First-principles data

With PET-OMat-S (machine-learned potential), we obtain for orthorhombic BeCd2SSe2 (space group Imm2) a softest optical mode frequency at q = 0 (negative if unstable) of 43.62 cm^-1.
Calculations on a neutral S-on-Se antisite (site 4 of 4) in WMoS2Se2 (space group P1) (24-atom cell, from the pure elements) with rev-vdW-DF2 (remark: doubtful: it includes the strain energy of another functional's geometry) yield an E_form of -0.63 eV.
With PBEsol, we obtain for trigonal ordered Hg0.5Zn0.5Se (space group P3m1) a cell volume per atom of 25.6 A^3/atom.
With PBE, we obtain for hexagonal NaSrP (space group P-62m) a formation energy from the elements of -0.81 eV per atom.
With PBEsol, we obtain for trigonal CoPdNi(11-20) surface (space group P3m1) (5.2 Å thick film) an average nearest-neighbor distance of 2.385 angstrom, a film thickness (nucleus to nucleus) of 4.114 angstrom and a shortest interatomic distance of 2.311 angstrom.
With PBE0@PBE, we obtain for orthorhombic ordered Hf0.5Zr0.5O2(0 1 0) surface (space group Pmmn) (5.3 Å thick film) a calculated band gap Eg of 4.98 eV.
Calculations on monoclinic Hf2ZrTi3N6 (space group P2/m) with PBE yield an electronic DOS in a window of about ±0.4 eV centered on the Fermi energy of 0.432 states/eV per atom.
Calculations on Pb substituting for Ta (site 3 of 3) in TiTa3NbC5 (space group R3m) (11.1% Pb) with PW91 yield an electronic DOS in a window of about ±0.4 eV centered on the Fermi energy of 0.316 states/eV per atom.
With PBEsol, we obtain for rhombohedral KRb2Au3Sb2 (space group R-3m) an effective mass of electrons of 0.29 m₀.
Calculations on Ga5As2Sb3 (space group Imm2) with r²SCAN yield a lattice parameter a of 4.213 angstrom, a length of lattice vector b of 21.07 angstrom, a unit-cell parameter c of 5.925 angstrom, a mass per unit volume of 5.455 g cm⁻³, an average nearest-neighbor distance of 2.529 angstrom and a shortest interatomic distance of 2.465 angstrom.
Calculations on monoclinic Y3GaSc6N10 (space group Pm) with PET-MAD-S 1.6 (machine-learned potential) yield a cell volume per atom of 12.3 A^3/atom.
With PBEsol, we obtain for rhombohedral YTeF(11-20) surface (space group R-3m) (8.2 Å thick film) a calculated band gap Eg of 1.07 eV.
With PBE, we obtain for cubic B4PN3 (space group P-43m) a hole effective mass (harmonic mean over directions) of 0.425 m₀, a G_VRH of 261.9 GPa, an aggregate Young's modulus Y (VRH) of 596.9 GPa, a largest normal-mode wavenumber at the simulation cell's Brillouin-zone center of 1152 cm^-1 and a ΔH_mix relative to BN (F-43m) and BP (F-43m) of 484.4 meV per atom.
With PBEsol, we obtain for orthorhombic ordered In0.25Ga0.25Al0.5P0.25As0.75 (space group Amm2) a lattice parameter a of 4.047 angstrom, a length of lattice vector b of 8.116 angstrom and a unit-cell parameter c of 11.41 angstrom.
With LAK, we obtain for tetragonal NbMoRu6 (space group P4/mmm) (at a (001) biaxial strain of +2%) an electronic DOS in a window of about ±0.4 eV centered on the Fermi energy of 1.009 states/eV per atom.
Calculations on a 2D sheet of monoclinic AgInCl4 (space group C2/m) (2-layer slab) with PW91 yield a VBM depth below vacuum of 6.57 eV.